* (110) TiAg2Al surface in P4/mmm, #123, 8.4-Å-thick slab: DFT (PBEsol) density of states within about 0.2 eV of the Fermi level 0.794 states/eV per atom, spin polarisation near the Fermi level 15.07 %, largest spin moment on one atom 1.212 μB
* Ti2IrSi2 in C2/m, #12: MGGAC density of states within about 0.2 eV of the Fermi level 0.624 states/eV per atom
* (11-20) Nb4SnC2P surface in P-6m2, #187, 8.1-Å-thick slab: mBEEF density of states within about 0.2 eV of the Fermi level 0.618 states/eV per atom
* TiPt2Al, (110) film, with a thickness of about 8 Å: HSE06 hybrid DFT density of states within about 0.2 eV of the Fermi level 0.446 states/eV per atom
* Mg5Y in P4/mmm, (101) surface, 6.7 Å film: TM (remark: doubtful) density of states within about 0.2 eV of the Fermi level 0.947 states/eV per atom
* (010) Ni3Te2Se4 surface in C2/m, #12, 3.7-Å-thick slab: r2SCAN meta-GGA density of states within about 0.2 eV of the Fermi level 0.722 states/eV per atom
* (10-11) Fe2CoNi2 surface in R-3m, #166, 4.3-Å-thick slab: DFT (PBEsol) density of states within about 0.2 eV of the Fermi level 1.206 states/eV per atom, spin polarisation near the Fermi level -62.36 %, largest spin moment on one atom 2.817 μB
* Pt7Au2 in P-31m, #162: TM density of states within about 0.2 eV of the Fermi level 1.330 states/eV per atom
* (11-20) Sc4NiCu2Ga surface in R-3m, #166, 4.5-Å-thick slab: r2SCAN+rVV10 density of states within about 0.2 eV of the Fermi level 0.954 states/eV per atom
* (100) SrLa4Pt4 surface in I4/m, #87, 19.1-Å-thick slab: BEEF-vdW density of states within about 0.2 eV of the Fermi level 0.674 states/eV per atom
* ZnSn2Bi in R3m, (11-20) surface, 8.7 Å film: HSE06 hybrid DFT (remark: doubtful) density of states within about 0.2 eV of the Fermi level 0.371 states/eV per atom
* (10-11) PdCu2Sn4 surface in R-3m, #166, 7.3-Å-thick slab: DFT-LDA density of states within about 0.2 eV of the Fermi level 0.409 states/eV per atom
* Nb2Ir2In in P4/mbm, #127: MGGAC density of states within about 0.2 eV of the Fermi level 0.504 states/eV per atom
* Ni3Sn in I4/mmm, #139: HSE06 hybrid DFT density of states within about 0.2 eV of the Fermi level 0.353 states/eV per atom, mean Fermi velocity 7.089 10⁵ m/s
* (11-20) delafossite PdCoO2 surface, 7.0-Å-thick slab: DFT (PBEsol) density of states within about 0.2 eV of the Fermi level 0.520 states/eV per atom, spin polarisation near the Fermi level -44.88 %, largest spin moment on one atom 1.431 μB
* Fe3AlGe in R-3m, #166: HSE06 hybrid DFT density of states within about 0.2 eV of the Fermi level 0.274 states/eV per atom, spin polarisation near the Fermi level 1.96 %, largest spin moment on one atom 2.675 μB